LaGa3Al (space group I4mm), (100) surface, 6.7 Å film; LDA (remark: doubtful: it includes the strain energy of another functional's geometry); surface energy: 0.87 J/m^2
ZnRh$_{4}$Sc$_{3}$ (space group R$\bar{3}$m), (10$\bar{1}$0) surface, t$_{film}$ = 5.1 Å; PET-OMat-S (machine-learned potential); surface energy: 1.70 J/m^2
alpha-Gd$_{2}$S$_{3}$, (001) surface, t$_{film}$ = 7.5 Å; PBEsol+SOC; surface energy: 0.88 J/m^2
Ir$_{5}$Ru$_{4}$V$_{4}$ (space group I4/m), (100) surface, t$_{film}$ = 9.7 Å; CHGNet 0.3.0 (machine-learned potential); surface energy: 1.87 J/m^2
Ta$_{4}$SiSe$_{8}$ (space group F$\bar{4}$3m), (001) surface, t$_{film}$ = 10.3 Å; PBEsol; surface energy: 0.40 J/m^2
Cu$_{4}$BaP$_{2}$ (space group R$\bar{3}$m), (10$\bar{1}$1) surface, t$_{film}$ = 3.4 Å; r²SCAN; surface energy: 1.11 J/m^2
CuBa$_{2}$LiP$_{2}$ (space group P$\bar{6}$m2), (11$\bar{2}$0) surface, t$_{film}$ = 4.3 Å; LDA (remark: doubtful: it includes the strain energy of another functional's geometry); surface energy: 0.64 J/m^2
PdPtFe$_{3}$Mn (space group Pmm2), (110) surface, t$_{film}$ = 8.5 Å; r²SCAN; surface energy: 1.81 J/m^2
GaPd$_{2}$RhSc$_{4}$ (space group R$\bar{3}$m), (10$\bar{1}$0) surface, t$_{film}$ = 4.0 Å; HSE06 (remark: doubtful: it includes the strain energy of another functional's geometry); surface energy: 1.49 J/m^2
ZnRuZr$_{2}$ (space group P4/mmm), (110) surface, t$_{film}$ = 4.6 Å; r2SCAN+D3(BJ)-ATM; surface energy: 1.96 J/m^2
Al$_{2}$Pt$_{3}$Sc (space group P6$_{3}$/mmc), (10$\bar{1}$0) surface, t$_{film}$ = 11.1 Å; PET-MAD-S 1.6 (machine-learned potential); surface energy: 2.00 J/m^2
In$_{2}$Zr$_{4}$N (space group I4$_{1}$/amd), (110) surface, t$_{film}$ = 7.8 Å; LDA (remark: doubtful: it includes the strain energy of another functional's geometry); surface energy: 2.06 J/m^2
NbMn4P2 (space group P42/mnm), (001) surface, 5.4 Å film; PET-OMat-S (machine-learned potential); surface energy: 2.40 J/m^2
Zr$_{4}$Sb$_{2}$AsP (space group P$\bar{3}$m1), (11$\bar{2}$0) surface, t$_{film}$ = 9.6 Å; vdW-DF-C09 (remark: doubtful: it includes the strain energy of another functional's geometry); surface energy: 1.88 J/m^2
AgAuLa$_{2}$Mg$_{4}$ (space group Amm2), (110) surface, t$_{film}$ = 4.0 Å; HSE06 (remark: doubtful: it includes the strain energy of another functional's geometry); surface energy: 0.92 J/m^2
AlAgZr (space group Cmcm), (100) surface, t$_{film}$ = 9.3 Å; PET-OMAD-S (machine-learned potential); surface energy: 1.65 J/m^2